Simulation summary

r2SCAN+rVV10 gives orthorhombic BaYCuSe3 (Cmcm) a field gradient Vzz (Ba) of 1.65 ×10²¹ V/m², a field gradient's asymmetry (Ba) of 0.35, a quadrupole coupling size (Ba) of 9.44 MHz, a highest NQR line (Ba) of 4.82 MHz, a field gradient Vzz (Y) of 1.11 ×10²¹ V/m² and a field gradient's asymmetry (Y) of 0.43.

r2SCAN+rVV10 gives C18H20MnN4O6S2 (P-1) a field gradient Vzz (Mn) of -2.31 ×10²¹ V/m², a field gradient's asymmetry (Mn) of 0.22, a quadrupole coupling size (Mn) of 18.4 MHz, a highest NQR line (Mn) of 5.47 MHz, a field gradient Vzz (S) of 20.2 ×10²¹ V/m² and a field gradient's asymmetry (S) of 0.06.

r²SCAN predicts that Ti8V2Fe (C2/m) has a field gradient Vzz (V) of 1.79 ×10²¹ V/m², a field gradient's asymmetry (V) of 0.40, a quadrupole coupling size (V) of 2.26 MHz, a highest NQR line (V) of 0.475 MHz, a field gradient Vzz (Fe) of -3.87 ×10²¹ V/m² and a field gradient's asymmetry (Fe) of 0.65.

r2SCAN+rVV10 predicts that orthorhombic GdTeI (Pmmn) has a field gradient Vzz (I) of -13.5 ×10²¹ V/m², a field gradient's asymmetry (I) of 0.22, a quadrupole coupling size (I) of 224 MHz and a highest NQR line (I) of 66.5 MHz.